Compound	Symmetry	System	Functional	Remark	⁵⁹Co principal hyperfine coupling constant (smallest in magnitude) [MHz]	⁵⁹Co principal hyperfine coupling constant (second largest in magnitude) [MHz]	Largest-magnitude principal value of the ⁵⁹Co hyperfine tensor [MHz]	Core spin-polarization correction to the ⁵⁹Co isotropic hyperfine parameter a_iso [MHz]
monoclinic HfO2	P21/c	interstitial Co, charge +3, spin 1, about Ci symmetry, nucleus: Co with 4 O at 1.82 to 1.84 Å and 2 Hf at 2.59 Å, part of the defect and with the most spin	hybrid DFT (HSE06)	transition-metal guests' couplings missed their lab check; the orbital term is left out, and may be large	16.3	89.7	135	-238